Calculated properties

Formula  Symmetry  Case  Theory  Remark  Result
CuBe  Pm$\bar{3}$m  -  r2SCAN  -  Bader charge of Be (on the site beside 8 Cu and 6 Be) 1.41 e; Bader charge of Cu (on the site beside 8 Be and 6 Cu) -1.41 e
interstitial H in the near-interface region of the HfO$_{2}$/GaAs(110) system  -  0.0 Å into the GaAs from interface 2, the lower (110) face of GaAs against HfO2, bonded to 1 H at charge +1, bonded to 1 Hf at charge -1  TASK  one site in one model; shallow levels aren't counted; the defect moves or rebonds away from this site  stable charge with the Fermi level at the VBM of GaAs 1 e; stable charge with the Fermi level at the CBM of GaAs -1 e
Al8SbAs7  F-43m  W on Al's site, an ordered alloy, on the 16e site with 3 As + 1 Sb neighbours at a mean 2.49 Å, with the pure elements as reservoirs  HSE06  a hybrid suits this metal reservoir poorly; not checked against measurements  formation energy with Fermi level in mid gap 3.91 eV; most stable charge with Fermi level in mid gap 1 e; formation energy with Fermi level at valence band top (charge +1) 3.08 eV; formation energy with Fermi level at valence band top (charge 0) 4.25 eV
elementary step Ni(CH$_{2}$CHCH$_{2}$)$_{2}$(ads) → Ni(CH$_{2}$CHCH$_{2}$)(CH$_{2}$CCH$_{2}$)(ads) + H(ads) on N(CH$_{3}$)$_{2}$-precovered (2.9 nm⁻²) δ-Ni$_{2}$Si(100) with Ni termination, indexed in the b < a < c setting  -  A = 1.05 nm²  r²SCAN+rVV10//rev-vdW-DF2  the same calculation in rev-vdW-DF2 missed its lab check on clean surfaces' barriers; the layer rearranges into a higher form than its reference, and a lower one may exist; an adsorbed state may be short-lived  activation barrier from the adsorbed reactant 0.75 eV
a 4-atom Fe cluster on bare GaN(10-10)  -  unreacted with the surface  PBEsol  the same calculation in r2SCAN+rVV10 missed its lab check; rests on an intact structure that is metastable against reacting with the surface; the flat form isn't level  energy of the heaped or upright form less the flat-lying form 0.13 eV
h-BN  P6$_{3}$/mmc  C$_{\mathrm{N}}$-V$_{\mathrm{N}}$ associate, at the measured lattice, charge +1, spin 1/2, about Cs symmetry, nucleus: B with 1 N at 1.41 Å and 1 C at 1.51 Å, 1.51 Å from the atom with the most spin  HSE06  in a test radical the isotropic part was over 25% off the all-electron value  principal ¹¹B hyperfine value (smallest in size) -17.0 MHz; principal ¹¹B hyperfine value (middle in size) -21.6 MHz; principal ¹¹B hyperfine value (largest in size) -28.0 MHz; core-polarization part of the isotropic ¹¹B hyperfine coupling -3.30 MHz
Si0.5Ge0.5(100)-(2×1), with one Cl on each dimer atom  -  etch step (*Si)GeCl3 + Cl(g) → *Si• + GeCl4(g) (Cl• breaking the last Ge-Si back bond, from the Ge side; once the site has reacted with 2 Cl2), at a site where one Ge atom starts bonded to Cl at 2.17, Cl at 2.17, Cl at 2.17, Si at 2.52 Å, 1.22 nm² cell  transition-state theory on HSE06-D3(BJ)//r²SCAN+rVV10 with a CCSD(T) cluster correction  this method missed its lab check on barriers; includes the strain of a crowded layer; one random arrangement of the alloy; semilocal DFT tends to lower or remove radicals' barriers; without the halogen atom's spin-orbit coupling  log10 of the rate of crossing the barrier in s⁻¹ (from the gas at 1 Torr, per free site, 25 °C) -4.2; log10 of the rate of crossing the barrier in s⁻¹ (from the gas at 1 Torr, per free site, 250 °C) -0.6; log10 of the rate of crossing the barrier in s⁻¹ (from the gas at 1 Torr, per free site, 600 °C) 1.3
cubic Sc2O3  Ia-3  Zr on Sc's site next to interstitial H, charge 0, C1 symmetry, local vibrational mode: the 2nd highest of 3  r2SCAN  -  isotope shift of the harmonic wavenumber (D in place of the defect's H) -357.9 cm-1; harmonic H/D wavenumber ratio (D in place of the defect's H) 1.389
amorphous InGaZnO_x (In/Ga/Zn molar ratio 4/1/1)  -  In atom (neighbours O at 2.02, 2.04, 2.08 and 2.12 Å; nearest metal In at 3.31 Å; 2.71 Å from the defect) at an O vacancy (charge +1; the missing O was bonded to 2 In, 1 Ga and 1 Zn; nearest metals Zn at 1.9 Å, Ga at 2.0 Å, In at 2.5 Å, In at 2.7 Å and Ga at 3.2 Å)  HSE06 on r²SCAN geometries  not checked against measurements; a learned potential made the glass; the structure isn't a minimum in HSE06; this method's Ga and In couplings were 30 to 70% too small in two measured radicals; the isotropic part lacks core polarization; this form is never the stable one in HSE06  isotropic ¹¹⁵In hyperfine coupling -26.5 MHz; principal ¹¹⁵In hyperfine value (smallest in size) -25.6 MHz; principal ¹¹⁵In hyperfine value (middle in size) -26.0 MHz; principal ¹¹⁵In hyperfine value (largest in size) -27.9 MHz
HfF4(-111)  -  reaction Hf(NMe2)2* + F* + HNMe2(g) → Hf(NMe2)3* + HF(g) at a top Hf atom (originally bonded to 6 F), 1.78 nm² cell  r²SCAN+rVV10  not checked against measurements; a state may be metastable  reaction energy of the ligand's uptake 1.12 eV
a-In-Ga-O (cation ratio In:Ga = 1:2)  -  In atom (bonded to 6 O; 3.89 Å from the defect) at an O vacancy holding one H (charge -1; as H on metal; the missing O was bonded to 2 In and 1 Ga; nearest metals In at 1.6 Å, Ga at 1.8 Å, In at 2.5 Å, Ga at 3.1 Å and Ga at 3.3 Å)  r2SCAN  not checked against measurements; a learned potential made the glass; metals trap two of the electrons, and in HSE06 such forms are almost never as stable as charge +1; without the cell's charged background, about 0.2 eV higher per unit of positive charge; with the core hole its sign may differ  initial-state In 1s binding-energy shift (relative to its element's mean in the defect-free film) -0.52 eV; initial-state In 1s binding-energy shift (relative to the same atom without the defect) -0.16 eV
α-cristobalite SiO$_{2}$ cut along the (101) plane and hydroxylated to 4.9 Q³ Si–OH groups per nm²  -  etch step (*O)3SiF + HCl(g) + H2O(g) → (*O)2SiClF + *OH + H2O(g) (HCl breaking the Si-O back bond, with H2O as the proton's relay), in-plane cell area of 1.63 nm²  r²SCAN+rVV10  this method missed its lab check on barriers; a higher saddle may lie on the way; a proton is already shared or passed in the adsorbed state  activation barrier (from the adsorbed state) 1.87 eV
bare Ge(100), with buckled dimers (p(2×2))  -  band of the skeletal bend at N bonded to two C, Ge and Hf (mixed with the skeletal bend at Ge bonded to three Ge and N; skeletal bend at CH2 bonded to C and N; the 3rd highest in wavenumber of 3 such; one mode per cell) at the reacting site after the step Hf(NEtMe)4 → Hf(NEtMe)3* + NEtMe*, 1.3 nm² cell  rev-vdW-DF2  the product may have lower forms  harmonic wavenumber 381 cm-1
loss of one H atom from adsorbed CH$_{3}$C(CH$_{2}$)CH$_{3}$ to the Ni(111) surface, leaving CH$_{3}$C(CH)CH$_{3}$* and H*  -  -  RPBE//rev-vdW-DF2  not checked against measurements  reaction energy (each species adsorbed separately) 0.02 eV
am-Si$_{2}$N$_{2}$O  -  -  r²SCAN on r²SCAN+rVV10 cells  a learned potential made the glass  computed gap with tail states 3.74 eV
monoclinic HfO$_{2}$  P2$_{1}$/c  Sn$_{\mathrm{Hf}}$-Ta$_{\mathrm{Hf}}$ associate, spin-polarized, total moment 0 μB at charge state -1 and 1 μB at charge state -2, not the lowest-energy structure but a metastable one at charge state -1  HSE06  the host also self-traps holes; such energies were too low in their lab check  vertical emission energy if radiative (hole capture at charge -2) 4.08 eV